DFT results

VO(BO3) (R3m, #160) was studied in r²SCAN+U, where its atomic volume equals 16.2 Å^3/atom.

Hg2Zn3Se5 (C2, #5) was studied in r²SCAN+rVV10, where its atomic volume equals 24.8 Å^3/atom.

In4Te2Se (Pnnm, #58) was studied in r²SCAN+rVV10, where its atomic volume equals 30.4 Å^3/atom.

Within HSE06+D3, WBSe2S (P3m1, #156) is found to have an atomic volume of 16.8 Å^3/atom.